compound & case & theory & remark & dispersion (1 s.d.) of oxygen 1s core-level shifts among 28 sites [eV] \\
\hline
amorphous InGaZnO4 generated with a cooling rate of 3 K/ps & O atom (of those within 4 Å) whose 1s level changes most at an O vacancy (charge +2) & LAK ΔSCF on r²SCAN geometries & not checked against measurements; a learned potential made the glass; some sites aren't minima in HSE06; some sites include a lasting rearrangement of the glass & 0.34 \\